DFT results

Within DFT-PBEsol, B20 RuSi is found to have a bulk modulus B0 of 231 GPa.

trigonal AlCuTe2 in No. 156 (under 2 GPa) was studied in DFT (LDA), where its volume per atom equals 26 A^3/atom.

Within DFT-PBE, rhombohedral ordered Ge0.2Si0.8 in No. 160 (+1% [0001] uniaxial strain) is found to have an average lateral strain of -0.155 %.

cubic ordered NaBr0.75Cl0.25 in No. 221 ((001) in-plane biaxial strain of +2%) was studied in optB88-vdW, where its volume per atom equals 27 A^3/atom.

cubic CuSe in No. 216 was studied in PET-MAD-S 1.6 (machine-learned potential), where its formation energy from the elements equals -0.2 eV per atom. In the lab, CuSe (α, P63/mmc) shows a formation enthalpy of -39.5 kJ/mol (298.15 K, direct synthesis calorimetry).

hexagonal HfN in No. 194 (-1.6% [0001] uniaxial strain) was studied in PET-MAD-S 1.6 (machine-learned potential) (remark: without LO-TO splitting), where its highest Γ-point phonon frequency equals 658 1/cm.

Within DFT (LDA), a two-dimensional crystal of GeSb2Se4 (-2% in-plane uniaxial strain perpendicular to the shortest lattice vector) (remark: doubtful) is found to have an electron affinity of 4.7 eV.

Within DFT-r2SCAN, tetragonal SiTh2 in No. 140 is found to have a D_calc of 9.986 g cm⁻³, an average nearest-neighbor distance of 3.092 Å, a lattice parameter a of 7.388 Å, a unit-cell parameter c of 5.997 Å and a mean distance between the silicon site and the 10 closest atoms of 3.110 Å.

MoReTe4 in P-6m2 (at 3 GPa) was studied in DFT-r2SCAN, where its spin polarisation near the Fermi level equals 94.94 % and its largest atomic spin magnetic moment equals 1.031 Bohr magnetons.

Within DFT (LDA), tetragonal GaIn2P3 in No. 119 (constrained to the In2GaAs3 lattice) is found to have a bulk modulus B0 of 44 GPa.

monoclinic BiPb in No. 12 was studied in TPSS (remark: doubtful: it includes the strain energy of another functional's geometry), where its formation energy from the elements equals 0.1 eV per atom.

orthorhombic Hf3NbO8 in No. 38 (-3% [010] uniaxial strain) was studied in DFT-PBEsol, where its maximum first-shell Hf–neighbour separation r_max equals 2.363 Å and its average lateral strain equals 1.077 %.

ZrSiN2O in Cc was studied in DFT-r2SCAN, where its D_calc equals 3.526 g cm⁻³, its average nearest-neighbor distance equals 1.727 Å, its lattice parameter a equals 10.10 Å, its b-axis lattice constant equals 5.701 Å, its unit-cell parameter c equals 5.346 Å and its conventional unit cell angle β equals 91.12 °.

Within DFT-HSE06, a two-dimensional crystal of BiSbTe3 is found to have a valence band maximum below the vacuum level of 5.4 eV.

Within DFT-PBE, WHfS4 in Cmmm is found to have a density of states within about 0.2 eV of the Fermi energy of 0.671 states/eV per atom.

hexagonal ordered Hf0.5Zr0.5 in No. 187 was studied in DFT-PBEsol, where its formation energy from the elements equals 0.0 eV per atom.

Within DFT-PBEsol, tetragonal AlC2ScZn in No. 115 (under 12 GPa) is found to have a lattice parameter a of 3.562 Å, a unit-cell parameter c of 4.798 Å, a D_calc of 4.401 g cm⁻³, an average nearest-neighbor distance of 2.146 Å, a shortest center-to-vertex distance in the Al coordination polyhedron of 2.140 Å and a maximum first-shell Al–neighbour separation r_max of 2.399 Å.

Within DFT-PBEsol, rhombohedral ordered PTe0.5Se0.5 in No. 166 is found to have a density of states within about 0.2 eV of the Fermi energy of 0.470 states/eV per atom.

Within HSE06@PBE, monoclinic Ga2In2Se3Te in No. 8 ((100) in-plane biaxial strain of +1%) is found to have a calculated energy gap of 0.5 eV.

orthorhombic Ag3Cu2NiSn2 in No. 25 ((001) in-plane biaxial strain of -2.25%) was studied in MACE-MPA-0 (machine-learned potential), where its strain energy Es equals 4.973 meV per atom and its average in-plane stress (tensile positive) equals -2.047 GPa.

monoclinic AsB6N5 in No. 8 was studied in GFN1-xTB (tight binding), where its bulk modulus B0 equals 299 GPa.

Cu2V3S6Te in P-62m was studied in DFT-r2SCAN, where its formation energy from the elements equals -0.8 eV per atom.

A two-dimensional crystal of ordered Cd0.5Hg0.5Br2 (uniaxially strained in-plane by +3.2%, normal to a shortest lattice vector, remaining dimensions unchanged) was studied in DFT-PBE, where its electron affinity equals 5.0 eV.

Within DFT-PBE, a two-dimensional crystal of FeI2 is found to have an average nearest-neighbor distance of 2.833 Å, a vertical height h between the lowest and highest atoms of 3.228 Å, a lattice parameter a of 4.031 Å and a mean distance between the iodine site and the 3 closest atoms of 2.833 Å.